Simulation summary

vacuum-separated HfO2 (001) slab containing 6 cation planes and constructed from the non-centrosymmetric orthorhombic structure (space group Pca2_1), polar along c, added Cl⁻/H⁺ ion pairs at 1 per 26 Å² cell, anion on the positive face and cation on the negative by PBEsol on r2SCAN+rVV10 geometries (remark: not checked against measurements) → surface formation energy (mean of both faces, relative to the crystal and free HCl at 0 K) 1.19 J m⁻², excess energy over the bulk monoclinic (P21/c) polymorph and free HCl molecules at 0 K 383.0 meV per cation, bulk energy of the parent phase with respect to monoclinic P21/c bulk 60.0 meV per cation